First-principles data

Formula & System & Method & Remark & Result \\
\hline
CH3CH2CH2CH2 adsorbed on Ir(111) & - & r²SCAN+rVV10//rev-vdW-DF2 & the same calculation in rev-vdW-DF2 missed its lab check & formation energy (against CH4(g) and H2(g)) 1.90 eV \\
Al(CH$_{3}$)/Co(0001) adsorption system & - & RPBE//rev-vdW-DF2 & the same calculation in rev-vdW-DF2 missed its lab check & formation energy (against Al(s), CH4(g) and H2(g)) -0.26 eV \\
Si adatom on Rh(111) precovered with 7.9 CO per nm² & in-plane cell area 1.01 nm² & optB88-vdW//rev-vdW-DF2 & the same calculation in rev-vdW-DF2 missed its lab check on clean surfaces & formation energy (against SiH4(g) and H2(g)) -0.89 eV; change in adsorption energy from the clean surface (positive if weaker) 0.49 eV \\
an interstitial N2 molecule in amorphous In-Ga oxide (In:Ga = 1:2) & at a site beside a void where it rests at charge 0 as an N2 molecule, with N bonded to no metal, and N bonded to no metal, Fermi level at the conduction band minimum, against N2 gas & HSE06 hybrid DFT & a learned potential made the glass; not checked against measurements; without dispersion; one site in one model; includes a lasting rearrangement of the glass & formation energy (charge 0) 2.01 eV \\
O vacancy holding one H in amorphous Ga-Zn oxide (Ga:Zn = 2:1) & averaged over sites, Fermi level at E$_{C}$, chemical potentials from ½O$_{2}$ and ½H$_{2}$ & r2SCAN meta-GGA & a learned potential made the glass; not checked against measurements; some of its traps are shallow in r2SCAN, and may ionise in a larger cell & formation energy (charge -1) 4.71 eV \\
near-interface V_O at the 4H-SiC(0001)/Al$_{2}$O$_{3}$ interface & 5.4 Å into the amorphous Al2O3 from interface 1, the Si face, (0001), of 4H-SiC against Al2O3, at a site bonded to 3 Al, Fermi level at the VBM of 4H-SiC, against O2 molecules & HISS & one site in one model; includes a wider rearrangement of the stack; a lower structure may be missing; not checked against measurements & formation energy (charge +2) 5.60 eV \\
interstitial C near the interface of SiO2 on the polar faces of 4H-SiC & 0.6 Å into the amorphous SiO2 from interface 2, the C face, (000-1), of 4H-SiC against SiO2, bonded to 1 C + 2 O at charge +2, bonded to 1 C + 1 H + 1 O + 1 Si at charge -2, Fermi level at the VBM of 4H-SiC, against graphite & HISS & one site in one model; includes a wider rearrangement of the stack; not checked against measurements & formation energy (charge +1) 1.89 eV; formation energy (charge 0) 1.96 eV; formation energy (charge -1) 5.97 eV \\
OSiO/Ru(10-15) adsorption system & - & r²SCAN+rVV10//rev-vdW-DF2 & the same calculation in rev-vdW-DF2 missed its lab check & formation energy (against H2O(g), SiH4(g) and H2(g)) -3.61 eV \\
interstitial F in amorphous InGaZnO4 & at a site where it rests at charge -1 as a fluoride ion, with F bonded to Ga at 1.88 Å, In at 2.39 Å, Fermi level at the conduction band minimum, against ½F2 & HISS & a learned potential made the glass; not checked against measurements; one site in one model; includes a lasting rearrangement of the glass & formation energy (charge -1) -4.05 eV \\
atomic O adsorbate on the Si termination of CoSi$_{2}$(111) after preadsorption of SiCl to a surface density of 5.4 per nm² & in-plane cell area 1.12 nm² & RPBE//rev-vdW-DF2 & the same calculation in rev-vdW-DF2 missed its lab check on clean surfaces & formation energy (against H2O(g) and H2(g)) 0.26 eV; change in adsorption energy from the clean surface (positive if weaker) 0.08 eV \\
CCHC/HfSi(210) adsorption system (Si-terminated surface, crystal axes chosen so that b < c < a) & - & RPBE//rev-vdW-DF2 & the same calculation in rev-vdW-DF2 missed its lab check & formation energy (against CH4(g) and H2(g)) 5.09 eV \\
Zr(CH3)Cp2 adsorbed on Si-terminated ZrSi2(021) (axes c < a < b) & - & optB88-vdW//rev-vdW-DF2 & the same calculation in rev-vdW-DF2 missed its lab check & formation energy (against Zr(s), CH4(g) and H2(g)) 8.67 eV \\
adsorbed C$_{2}$H$_{5}$ on Al$_{3}$Sc(111) (mixed Al/Sc termination, Al precoverage 13.8 nm⁻²) & in-plane cell area 1.16 nm² & rev-vdW-DF2 & this method missed its lab check on clean surfaces & formation energy (against CH4(g) and H2(g)) 1.06 eV; change in adsorption energy from the clean surface (positive if weaker) 0.13 eV \\
oxygen vacancy in amorphous In–Ga–Zn–O (In:Ga:Zn = 2:1:2) & site mean, E$_{F}$ set to the CBM, μ = ½E(O$_{2}$) & HISS & a learned potential made the glass; not checked against measurements; some of its traps are shallow in r2SCAN, and may ionise in a larger cell & formation energy (charge 0) 3.90 eV \\
N_O in amorphous In-Ga-Zn-O (In:Ga:Zn = 1:1:4) & averaged over sites, Fermi level at E$_{C}$, chemical potentials from ½N$_{2}$ and ½O$_{2}$ & HSE06 (relaxed in HSE06) & a learned potential made the glass; not checked against measurements, and a related check on crystals missed & formation energy (charge +1) 5.57 eV; formation energy (charge 0) 4.64 eV; formation energy (charge -1) 3.92 eV \\
CHC/Mo(321) adsorption system & - & RPBE//rev-vdW-DF2 & the same calculation in rev-vdW-DF2 missed its lab check & formation energy (against CH4(g) and H2(g)) 1.88 eV \\
interstitial O in amorphous In-Zn oxide (In:Zn = 2:1) & at a site where it rests at charge 0 as a peroxide ion, with O bonded to In at 2.26 Å, In at 2.31 Å, In at 2.34 Å, and O bonded to In at 2.22 Å, In at 2.33 Å, Zn at 2.47 Å, Fermi level at the conduction band minimum, against ½O2 & r2SCAN meta-GGA & a learned potential made the glass; not checked against measurements, and a related check on crystals missed; a single hole may be bound too weakly; one site in one model & formation energy (charge -1) 0.02 eV \\
B2 adsorbate on the silicon-terminated (112) face of tetragonal-phase WSi$_{2}$ & - & RPBE//rev-vdW-DF2 & the same calculation in rev-vdW-DF2 missed its lab check & formation energy (against BH3(g) and H2(g)) -0.81 eV \\
N/Ti-terminated TiN(100) with adsorbed Ti(HI)NI & - & r²SCAN+rVV10//rev-vdW-DF2 & the same calculation in rev-vdW-DF2 missed its lab check & formation energy (against Ti(s), HI(g), NH3(g) and H2(g)) -2.91 eV \\
Ti(CH$_{2}$)Cl$_{3}$ adsorbed on C54-TiSi$_{2}$(111) with Si termination & - & r²SCAN+rVV10//rev-vdW-DF2 & the same calculation in rev-vdW-DF2 missed its lab check & formation energy (against Ti(s), CH4(g), HCl(g) and H2(g)) -3.85 eV \\
N_O in amorphous In-Ga-Zn-O (In:Ga:Zn = 3:1:1) & for E$_{F}$ at the conduction band minimum and ½N$_{2}$ and ½O$_{2}$ reservoirs, at the oxygen site formerly bound to zinc at 2.00 and 2.06 Å and indium at 2.12 and 2.21 Å & DD-PBE0 & a learned potential made the glass; not checked against measurements, and a related check on crystals missed; one site in one model & formation energy (charge +1) 5.63 eV; formation energy (charge -1) 3.82 eV \\
F on O's site in amorphous In-Ga-Zn oxide (In:Ga:Zn = 2:1:1) & at an O site originally bonded to Ga at 1.86 Å, Ga at 1.90 Å, In at 2.05 Å, Fermi level at the conduction band minimum, against ½F2 and ½O2 & HISS & a learned potential made the glass; not checked against measurements; one site in one model & formation energy (charge +1) -0.46 eV \\
Si/Ti-terminated Ti$_{5}$Si$_{3}$(0001) with adsorbed SiHI & - & rev-vdW-DF2 & this method missed its lab check; the program warned about an electronic state & formation energy (against SiH4(g), HI(g) and H2(g)) -2.80 eV \\
Si$_{2}$ adsorbate on Ni-terminated δ-Ni$_{2}$Si(100) (lattice axes b < a < c) & - & r²SCAN+rVV10//rev-vdW-DF2 & the same calculation in rev-vdW-DF2 missed its lab check & formation energy (against SiH4(g) and H2(g)) -1.53 eV \\